DFT results

C18H16N2O4 (space group P-1, triclinic), at 1.5 GPa / HSE06+D3(BJ) (remark: doubtful) / me*: 2.63 mₑ
CoNiAl2 (space group Amm2, orthorhombic) / PET-OMat-S (machine-learned potential) / average volume per atom: 12.4 Å³/atom